Computed values

r2SCAN+rVV10 predicts that Mg4CdSe5 (space group P3m1) (at 300 K) has a phononic part of the thermal conductivity of 7.9 W m⁻¹ K⁻¹, an isotopically pure lattice thermal conductivity of 8.4 W m⁻¹ K⁻¹, a κ_L at 100 nm grain size of 4.8 W m⁻¹ K⁻¹, a lattice thermal diffusivity of 5.4 mm²/s, a volumetric heat capacity at constant volume of 1.45 MJ/(m³ K) and an anharmonic phonon linewidth as a percentage of phonon frequency (weighted by heat capacity) of 1.1.

DFT (r2SCAN) gives MgSiO3 (space group Pbcn) (calculated at 600 K) a lattice contribution to the thermal conductivity parallel to a of 2.1 W m⁻¹ K⁻¹, a lattice thermal conductivity along the b axis of 2.3 W m⁻¹ K⁻¹ and a LTC along the c-axis of 5.0 W m⁻¹ K⁻¹.